DFT results

Task: estimate the r²SCAN+rVV10 result for the reaction Ti(NMe2)4 → Ti(NMe2)3* + NMe2* (dissociative adsorption) on bare Nb(110) surface (1.23 nm² supercell) (remark: its electronic state is in doubt).
Answer: R(Ti-N) in the transition-state geometry, bond broken 2.84 angstrom and minimum possible magnitude of the imaginary frequency at the saddle point 71 cm-1